According to r²SCAN+rVV10, Ba$_2$K$_5$Te$_3$ in R3m has a ρ$_{calc}$ of 2.50 g/cm3, an E$_{compound}$ − E$_{competing}$ phases of 98 meV/atom, a cohesive energy of 2.77 eV atom⁻¹ and a Fermi-level density of states of 0.30 per eV per atom.
At the r2SCAN level, Fe$_2$H$_6$Ir in R-3m shows a ρ$_{calc}$ of 6.39 g/cm3, a cohesive energy of 3.25 eV atom⁻¹ and a Fermi-level density of states of 0.216 per eV per atom.
At the r2SCAN level, IrO$_6$RbTa in Imm2 shows a ρ$_{calc}$ of 6.73 g/cm3, an E$_{compound}$ − E$_{competing}$ phases of 21 meV/atom and a cohesive energy of 5.55 eV atom⁻¹.
According to r²SCAN+U, Ag$_2$As$_2$FeMn$_3$Ni$_3$O$_{24}$P$_4$Pt in C2 has a ρ$_{calc}$ of 5.22 g/cm3 and an E$_{compound}$ − E$_{competing}$ phases of 36 meV/atom.
At the r²SCAN+U level, MoO$_4$Pb$_2$ in P2$_1$/c shows a ρ$_{calc}$ of 7.90 g/cm3 and an E$_{compound}$ − E$_{competing}$ phases of 2 meV/atom.
According to PBEsol, N$_2$PrZn$_2$ in P-3m1 has a ρ$_{calc}$ of 7.58 g/cm3, an E$_{compound}$ − E$_{competing}$ phases of 167 meV/atom and a Fermi-level density of states of 0.28 per eV per atom.
According to r2SCAN, N$_2$OSi$_2$ in Cmc2$_1$ has a ρ$_{calc}$ of 2.81 g/cm3 and an E$_{compound}$ − E$_{competing}$ phases of -31 meV/atom. When N2OSi2 (Cmc21) is measured, the density is 2.81 g/cm³ (orthorhombic, theoretical (full) density).
According to r2SCAN, In$_3$LiRbScTe$_6$ in R3m has a ρ$_{calc}$ of 5.63 g/cm3, an E$_{compound}$ − E$_{competing}$ phases of 78 meV/atom, a cohesive energy of 3.11 eV atom⁻¹ and a Fermi-level density of states of 0.14 per eV per atom.